At the the study of a defect (r2SCAN, against HSE06's band edges) level, Ag on Mg's site in Mg8ZnN6 in P63/mcm shows a defect's formation energy in mid-gap, under the growth that favours it of 3.00 eV.

At the DFT-HSE06 level, InNbO3 in I41md (no spin) shows a calculated band gap of 0.42 eV.

According to DFT-HSE06, orthorhombic Ag2GeTe2Se in Cmc2_1, No. 36 has a calculated least direct gap of 0.71 eV and a calculated band gap with spin-orbit coupling of 0.53 eV.

According to the study of a defect (r2SCAN, against HSE06's band edges), interstitial Cu in Y3InO6 in R-3 has a defect's formation energy in mid-gap, under the growth that favours it of 2.21 eV and an interstitial's formation energy in mid-gap, from its element of 2.21 eV.

At the DFT-r2SCAN level, an isolated Cd solute atom in rhombohedral La3Ir2 in R-3, No. 148 shows a heat of solution of Cd of -0.66 eV, a heat of solution of Cd at saturation of -0.26 eV, a change of volume by one atom of Cd of -2.4 Å³ and a binding energy of Cd with a vacancy of 0.03 eV.

According to r2SCAN+rVV10, monoclinic Li2HfSe3 in C2/m, No. 12 has a shear modulus of 32 GPa and a Young's modulus of 77 GPa.

At the DFT-r2SCAN level, NbSiAs in P4/nmm shows a bulk modulus of 160 GPa.

At the DFT-HSE06 level, monoclinic Ba2Cu2HfS5 in C2/m, No. 12 shows a volume of 22.4 Å³ per atom.

At the DFT-r2SCAN level, cubic Co10SnB3 in Fm-3m, No. 225 shows a volume of 10.2 Å³ per atom.

At the DFT-PBEsol level, orthorhombic LaPd2Ga in Pnma, No. 62 shows a density of 9.11 g/cm³, an energy above competing phases of -23 meV/atom and a states at Fermi level of 0.45 per eV per atom.

According to r2SCAN+rVV10, orthorhombic TiTe5 in Cmcm, No. 63 has a bulk modulus of 26 GPa.

According to the study of a defect (r2SCAN+rVV10, against HSE06's band edges), P substituting for Se (P_Se) in monoclinic SiSeS in P2_1/c, No. 14 has a defect's formation energy in mid-gap, under the growth that favours it of 1.19 eV.

At the DFT-r2SCAN level, ScAl3N4 in Cm shows a binding energy of a hydrogen-like donor of 55.1 meV, an orbital radius of a hydrogen-like donor of 13.5 Å and a static permittivity that screens a point charge of 9.6.

According to r2SCAN+rVV10, orthorhombic CdBe2Te3 in Fdd2, No. 43 has a density-of-states mass of the electrons of 0.66 mₑ, a density-of-states mass of the holes of 0.83 mₑ, an electrons' least distance to the next band, among the states near their edge of 0.16 eV, an electron mass in the lightest direction of 0.28 mₑ, an electron mass in the heaviest direction of 2.39 mₑ and a distance from the electrons' edge to the other spin's of 0.00 eV.

According to DFT-r2SCAN, Zr2Al3C4 in P63/mmc has a density of 4.80 g/cm³, an energy above competing phases of -8 meV/atom, a cohesive energy of 6.46 eV/atom and a states at Fermi level of 0.10 per eV per atom. When Zr2Al3C4 (P63mc) is measured, the density is 4.73 g/cm³ (ceramic).

According to r2SCAN+rVV10, the (100) facet of tetragonal KInTe2 in I4/mcm, No. 140 (atoms: as cut) has a semilocal ionisation energy of 5.47 eV and a semilocal electron affinity of 4.17 eV.

At the DFT-r2SCAN level, rhombohedral NaCu4Sb2 in R-3m, No. 166 shows a density of 6.57 g/cm³, an energy above competing phases of 10 meV/atom, a cohesive energy of 3.23 eV/atom and a states at Fermi level of 0.24 per eV per atom.

At the DFT-r2SCAN level, Li2ZnSiS4 in Pmn21 shows a shear modulus of 22 GPa and a Young's modulus of 57 GPa.

According to DFT-r2SCAN, monoclinic HfTeO5 in Cc, No. 9 has an electronic permittivity by r2SCAN of 4.43.

At the DFT-r2SCAN level, the (001) surface of Zr3C2 in Fddd shows a work function of 3.01 eV.

At the DFT-r2SCAN level, a neutral Al vacancy defect (Vac_Al) in orthorhombic CaPtAl in Pnma, No. 62 (under aluminum-rich conditions) shows a defect formation energy of 1.78 eV.

According to r2SCAN+U, Na3Co(CO3)(PO4) in P21/m has a density of 3.14 g/cm³ and an energy above competing phases of -19 meV/atom.

According to r2SCAN+rVV10, the (010) facet of triclinic InI2Br in P1, No. 1 has a surface energy of 0.21 J/m².

At the DFT-HSE06 level, monoclinic AgIn2SbTe2 in Cm, No. 8 shows a calculated band gap of 0.60 eV.